Calculations on Ru (space group P63/mmc) (in tension along [10-10], other stresses relaxed) with r2SCAN meta-GGA yield a length of the most stretched Ru–Ru bond at 12.5% tensile strain of 2.949 Å, a length of the most stretched Ru–Ru bond at 15% tensile strain of 3.001 Å, a length of the most stretched Ru–Ru bond at 17.5% tensile strain of 3.053 Å and a length of the most stretched Ru–Ru bond at 20% tensile strain of 3.106 Å.
With B3LYP-D4/C-PCM, we obtain for the aqueous oxidation of the Si-Ge bond of Si(GeH3)(OH)2-GeH3 (a cluster model of SiGe) by peracetic acid (3 further explicit waters, etchant at 1 mol/L, multistep oxidation) (remark: this method missed its lab check; ωB97M-V's barriers for Ge and SiGe are far above those from measured etch rates) a free energy rise between the two structures that determine the ωB97M-V barrier (25 °C) of 68.0 kJ/mol.
With HISS, we obtain for P_O in B1 MgO (net spin 0 μB at charge +3 and 1 μB at charge +2) (remark: it has rearranged away from the named sites; a lower electronic state was found; one charge is never the lowest (negative U); such values missed their lab check) an E_rel (q = +3, from the q = +2 geometry) of 3.39 eV and an E_rel (q = +2, from the q = +3 geometry) of 3.09 eV.
Calculations on Cl_Si in RhSi (space group P2₁3) with GGA-PBEsol (remark: not checked against measurements) yield a formation energy above that of the most favorable Cl site, at the Rh-rich extreme where the formation energy of a native defect falls to zero of 0.00 eV, a formation energy above that of the most favorable Cl site, at the Si-rich extreme where the formation energy of a native defect falls to zero of 1.09 eV and an E_f − E_f,min for Cl sites at mid-range chemical potentials of 0.00 eV.
Calculations on an isolated pair of neutral Mn and Nb atoms (lowest electronic state found, relative to the separate atoms) with scalar-relativistic ωB97M-V (remark: not checked against measurements) yield an interatomic potential at 1.2 Å of 30.06 eV, an interatomic potential at 1.3 Å of 16.00 eV, an interatomic potential at 1.4 Å of 7.957 eV, an interatomic potential at 1.5 Å of 3.677 eV, an interatomic potential at 1.6 Å of 1.547 eV and an interatomic potential at 1.8 Å of -0.134 eV.
With scalar-relativistic CCSD(T), we obtain for a free pair of neutral cadmium and bismuth atoms (lowest electronic state found, relative to the separate atoms) (remark: not checked against measurements; lacks spin-orbit coupling, which matters here) an interatomic potential at 1.2 Å of 147.3 eV, an interatomic potential at 1.3 Å of 95.94 eV, an interatomic potential at 1.4 Å of 62.56 eV, an interatomic potential at 1.5 Å of 41.04 eV, an interatomic potential at 1.6 Å of 27.05 eV and an interatomic potential at 1.8 Å of 11.83 eV.
With LAK on r2SCAN geometries, we obtain for a Ga atom (bonded to 4 O; 2.35 Å from the defect) at an O vacancy holding one H (charge +1; as H on metal; the missing O was bonded to 3 Ga; nearest metals Ga at 2.0 Å, Ga at 2.2 Å, Ga at 2.7 Å, Ga at 3.0 Å and Ga at 3.3 Å) in amorphous In-Ga-O with In:Ga = 1:5 (remark: such values missed their lab check; a learned potential made the glass; includes a lasting rearrangement of the glass) a ⁷¹Ga C_Q of 20.4 MHz.
Calculations on the reactant complex of the gas-phase reaction CH3C(O)OH + SiCl(OSiH3)3 → HCl + Si(OSiH3)3(OC(O)(CH3)) (singlet; second reactant: a molecular model of a chloride; surface modeled: silica) with PBE0-D3(BJ)//ωB97X-D3(BJ) (remark: not checked against measurements) yield a H(298 K) − ΣH(free reactants, 298 K) of -34.8 kJ/mol.
Calculations on an inhibitor layer of (dimethylamino)dimethyl(octyl)silane (bound by SiMe2(nOct)(NMe2) + H* → SiC10H23* + C2H7N) on non-crystalline SiO₂ with 4.1 surface OH groups per square nanometer (1.45 nm² cell) with HSE06-D3(BJ)//r2SCAN+rVV10 (remark: r2SCAN+rVV10 missed its lab check on layers' densities and losses; one patch of a glass that a learned potential made; the slab has a lower form) yield a differential adsorption reaction energy per molecule, 0 → 0.7 molecules/nm² (negative = exothermic) of -1.64 eV, a differential adsorption reaction energy per molecule, 0.7 → 1.4 molecules/nm² (negative = exothermic) of -1.42 eV, a differential adsorption reaction energy per molecule, 1.4 → 2.1 molecules/nm² (negative = exothermic) of -1.04 eV, a differential adsorption reaction energy per molecule, 2.1 → 2.8 molecules/nm² (negative = exothermic) of -1.21 eV and a differential adsorption reaction energy per molecule, 2.8 → 3.4 molecules/nm² (negative = exothermic) of -0.47 eV.
With PBEsol ΔSCF on r2SCAN+rVV10 geometries, we obtain for a Si atom (bonded to 2 C and 2 N) of intact adsorbed SiMe2(NMe2)2 on bare α-Al2O3(0001) (coverage 0.73 per nm²) (remark: its lab check passed, but had no case like this; at best metastable, as a reacted form is lower) a BE(Si 2p3/2) relative to E_vac of the surface prior to adsorption (single-line experimental calibration) of 107.41 eV.
With optB88-vdW//rev-vdW-DF2, we obtain for the reaction Mo(CO)6* + O* → Mo(CO)5* + CO2* on Mo(321) (remark: the same calculation in rev-vdW-DF2 missed its lab check; a lower path, on which other bonds change too, may exist) an activation barrier with respect to the separately adsorbed reactants of 2.17 eV.
Calculations on Sr_W in 2H-WS₂ (space group P6₃/mmc) with DD-RSH-CAM (remark: not converged with the cell's size; a lower state may be missing) yield a trap level E_t − E_v (1-/0) of 0.10 eV, a trap depth E_c − E_t (1-/0) of 1.52 eV, a trap level E_t − E_v (2-/1-) of 0.86 eV and a trap depth E_c − E_t (2-/1-) of 0.76 eV.
With r2SCAN meta-GGA, we obtain for an In atom (bonded to 5 O; 2.75 Å from the defect) at interstitial H (charge +1; as a hydroxyl; nearest metals Zn at 2.5 Å, Zn at 2.5 Å, In at 2.8 Å, In at 2.9 Å and In at 3.1 Å) in amorphous In-Zn-O with In:Zn = 1:1 (remark: such values missed their lab check, which had only other elements; a learned potential made the glass) a ¹¹⁵In quadrupolar coupling constant C_Q of -110 MHz and an asymmetry η_Q of the quadrupole coupling tensor of 0.80.
Calculations on solid Zr(C6H7N2)2(NMe2)2 (C6H7N2 has SMILES CN=c1cccc[n-]1) (molecular crystal, space group Fdd2, 2 formula units per primitive cell, hypothetical packing copied from the Ti analogue) with r2SCAN-D4//rev-vdW-DF2 (remark: the same calculation in rev-vdW-DF2 missed its lab check on differences between like compounds) yield a ΔE_sub (static, no vibrations) of 119.8 kJ/mol, an approximate solid-to-gas enthalpy change at 298 K (static energy change − 2RT) of 114.8 kJ/mol and a DFT-D4 dispersion term in the electronic sublimation energy of 81.7 kJ/mol.
Calculations on 3.0×10²¹ cm⁻³ Te-doped SiC (polytype 4H, P63mc, C-site dopant fraction 6.25%) (periodic array of neutral dopants, site beside 4 Si (hexagonal), at the undoped r2SCAN lattice, site symmetry 3m, no spin-orbit coupling) with HSE06 on r2SCAN geometries (remark: not checked against measurements; another form is close in energy, and other methods may prefer it; one dopant per cell can't show mixed charge states) yield a number of free charge carriers in the host bands per impurity atom of 0.00.
With HSE06 hybrid DFT, we obtain for wz-ZnO:Li,In with 16.7% Li and 16.7% In as percentages of all cation sites (stress-free, one quasi-random Zn32Li8In8O48 cell) (remark: not checked against measurements) a cell length a of 3.302 Å and a c lattice parameter of 5.188 Å.
With r2SCAN meta-GGA, we obtain for Clᵢ in c-In₂O₃ (in the lowest form on its migration path) (remark: not checked against measurements) a lowest principal value of the elastic dipole tensor for q = -1, E_F = E_VBM (positive = expansive) of 13.3 eV, an intermediate principal value of the force dipole tensor (elastic dipole, positive for dilation of the crystal) in the -1 charge state, E_F at the valence band top of 29.2 eV and a highest elastic dipole principal value for the defect with charge -1, Fermi level at the top of the valence band (expansion positive) of 29.2 eV.
With HSE06 on r2SCAN geometries, we obtain for a Zn atom (bonded to 5 O at 2.00 to 2.27 Å) in a-InGaZnO (In:Ga:Zn = 1:1:2) (defect-free, quenched sample 4) (remark: such values missed their lab check; a learned potential made the glass) a ⁶⁷Zn NQCC (C_Q) of -13.4 MHz.
With ωB97M-V//ωB97X-D3(BJ), we obtain for the gas-phase dissociation N2F2⁺ → NF⁺ + NF (parent molecule: difluorodiazene) (remark: not checked against measurements) an energy of dissociation at 0 K of 3.52 eV.
Calculations on a Zn atom (bonded to 4 O at 1.96 to 2.03 Å) in amorphous In-Ga-Zn oxide (In:Ga:Zn = 1:3:2) (defect-free, quenched sample 4) with r2SCAN meta-GGA (remark: such values missed their lab check; a learned potential made the glass) yield a ⁶⁷Zn NQCC (C_Q) of 18.0 MHz and an asymmetry η_Q of the quadrupole coupling tensor of 0.53.
Calculations on an O atom (bonded to 1 In, 2 Ga and 1 Zn at 1.84 to 2.37 Å) in a-InGaZnO (In:Ga:Zn = 1:3:6) (defect-free, quenched sample 3) with LAK on r2SCAN geometries (remark: such values missed their lab check; a learned potential made the glass) yield a ¹⁷O QCC (C_Q) of 3.08 MHz.
Calculations on the O_C–P_C complex in 4H-SiC (in its lowest form at each charge) with r2SCAN meta-GGA (remark: not checked against measurements) yield a lowest principal value of the elastic dipole tensor for q = +1, E_F = E_VBM (positive = expansive) of 6.4 eV, an intermediate principal value of the force dipole tensor (elastic dipole, positive for dilation of the crystal) in the +1 charge state, E_F at the valence band top of 16.8 eV and a highest elastic dipole principal value for the defect with charge +1, Fermi level at the top of the valence band (expansion positive) of 33.8 eV.
Calculations on the reaction CH3CHCH2* → CH2CHCH2* + H* on Ir(211) precovered with 3.7 O per nm² (1.09 nm² cell) with r2SCAN+rVV10//rev-vdW-DF2 (remark: the same calculation in rev-vdW-DF2 missed its lab check on clean surfaces' barriers; the barrier may be too high, as the path starts above the reactants' lowest state; any barrier to entering the layer is left out) yield an E_TS relative to the gas-phase reactant of -1.08 eV.
Calculations on the ligand transfer F* + TiCl4 → Cl* + TiFCl3, which hands Cl to a top Ga atom (originally bonded to 3 F and 2 O) on fluorinated β-Ga₂O₃ (010) surface with an F coverage of 11.6 nm⁻² (1.37 nm² cell) with ωB97M-V//r2SCAN+rVV10 (remark: r2SCAN+rVV10 missed its lab check on barriers; a higher saddle may lie on the way; a lower path may exist; the saddle may be that of another motion; the surface is metastable, as it has a lower form) yield an E_a from the adsorbed state of 0.54 eV, an apparent activation barrier relative to the separated reactants of -0.90 eV, a reverse barrier height referenced to the adsorbed products of 0.99 eV and an overall barrier including desorption (largest rise from any state to a later one) of 1.27 eV.